DFT results

Crystal & Symmetry & Method & Remark & Result \\
\hline
BeZn2SeTeS & Cm & SOGGA11 & - & direction-averaged hole mass m_h (harmonic mean) 0.329 mₑ \\
AuRb₃CsICl₂ & No. 6 & TM & doubtful & direction-averaged hole mass m_h (harmonic mean) 1.870 mₑ \\
PdCaF₆ & No. 225 & GLLB-SC & - & direction-averaged hole mass m_h (harmonic mean) 5.558 mₑ \\
PtSnHf₂S₈ & No. 156 & r2SCAN+rVV10 & - & direction-averaged hole mass m_h (harmonic mean) 1.919 mₑ \\
KLiSO₄ & No. 82 & TM & doubtful & direction-averaged hole mass m_h (harmonic mean) 7.134 mₑ \\
SnPb₂STe₂ & No. 164 & r2SCAN & - & direction-averaged hole mass m_h (harmonic mean) 0.106 mₑ \\
SrNa₄P₂ & No. 166 & PBEsol & - & direction-averaged hole mass m_h (harmonic mean) 0.648 mₑ; polycrystalline shear modulus in the Voigt-Reuss-Hill approximation 18.60 GPa; Young's modulus (Voigt–Reuss–Hill average) 46.76 GPa; elastic stiffness constant C11 64.10 GPa; elastic stiffness constant C12 27.12 GPa \\
Mg2Zn2CdS5 & Cm & r2SCAN & - & direction-averaged hole mass m_h (harmonic mean) 0.702 mₑ; frequency of the highest optical mode at Γ in the computed cell 367.1 cm^-1; enthalpy of mixing ΔH_mix from the Imm2 end members Mg₂Zn₃S₅ and Mg₂Cd₃S₅ 4.152 meV/atom \\
LuCuOS & R-3m & r2SCAN & - & direction-averaged hole mass m_h (harmonic mean) 0.852 mₑ \\
Rb₄H₂O₂BrCl & No. 6 & LDA & doubtful & direction-averaged hole mass m_h (harmonic mean) 2.605 mₑ \\
BaLiN & I4mm & r2SCAN & - & direction-averaged hole mass m_h (harmonic mean) 0.747 mₑ \\
BaMgC2O6 & R-3 & PBEsol & doubtful & direction-averaged hole mass m_h (harmonic mean) 2.269 mₑ \\
GaAl₃Bi₄O₁₂ & No. 2 & r2SCAN & - & direction-averaged hole mass m_h (harmonic mean) 1.681 mₑ \\
InLa₃S₆ & No. 146 & PBEsol & - & direction-averaged hole mass m_h (harmonic mean) 2.001 mₑ; polycrystalline shear modulus in the Voigt-Reuss-Hill approximation 15.81 GPa; Young's modulus (Voigt–Reuss–Hill average) 43.60 GPa; elastic stiffness constant C11 98.95 GPa; elastic stiffness constant C12 66.83 GPa \\
YScSe2O6F2 & Pm & optB88-vdW & doubtful & direction-averaged hole mass m_h (harmonic mean) 2.117 mₑ \\
InGa5As6 & P31m & r2SCAN & - & direction-averaged hole mass m_h (harmonic mean) 0.121 mₑ \\
Ga₃Sc₂N₅ & No. 44 & r2SCAN+SOC & - & direction-averaged hole mass m_h (harmonic mean) 1.015 mₑ \\
LiYTe2 & I41/amd & mBEEF & - & direction-averaged hole mass m_h (harmonic mean) 0.379 mₑ \\
Zn₂HgCdMg₂Te₆ & No. 3 & MVS & - & direction-averaged hole mass m_h (harmonic mean) 0.451 mₑ \\
TaTl₂RbO₄ & No. 8 & PBEsol & - & direction-averaged hole mass m_h (harmonic mean) 1.303 mₑ \\
BiMg₃ClI₂ & No. 6 & LMBJ & doubtful & direction-averaged hole mass m_h (harmonic mean) 0.452 mₑ \\
Ba₃BN₃ & No. 123 & TASK & doubtful & direction-averaged hole mass m_h (harmonic mean) 0.647 mₑ \\
PdSiS4 & C2/m & r2SCAN+rVV10 & - & direction-averaged hole mass m_h (harmonic mean) 0.909 mₑ \\
Ca₃SrGe₂O₈ & No. 6 & PBEsol+D3(BJ) & - & direction-averaged hole mass m_h (harmonic mean) 2.148 mₑ \\
Bi₃SbSe₄Te₂ & No. 8 & HSE06+D3(BJ) & - & direction-averaged hole mass m_h (harmonic mean) 0.130 mₑ; enthalpy of mixing ΔH_mix from the R3m end members Sb₂Se₂Te and Bi₂Se₂Te 6.909 meV/atom \\
YNaSeTe & No. 160 & mBEEF & - & direction-averaged hole mass m_h (harmonic mean) 0.477 mₑ \\
ZrGeO4 & I-4m2 & r2SCAN & - & direction-averaged hole mass m_h (harmonic mean) 4.667 mₑ \\
InGa2S2Se & Cm & LDA & - & direction-averaged hole mass m_h (harmonic mean) 0.658 mₑ \\
ZnHgCd₂S₄ & No. 115 & r2SCAN & - & direction-averaged hole mass m_h (harmonic mean) 0.313 mₑ \\
InSbGeTe₄ & No. 160 & r2SCAN+rVV10 & doubtful: the gap is so narrow that the bands may be inverted & direction-averaged hole mass m_h (harmonic mean) 2.091 mₑ \\
CaAlNO & Pmc21 & r2SCAN+D3(BJ)-ATM & - & direction-averaged hole mass m_h (harmonic mean) 1.211 mₑ \\
CdMgCs₂AsP & No. 24 & r2SCAN & - & direction-averaged hole mass m_h (harmonic mean) 0.607 mₑ; enthalpy of mixing ΔH_mix from the P4̄m2 end members Cs₂MgCdP₂ and Cs₂MgCdAs₂ 1.787 meV/atom \\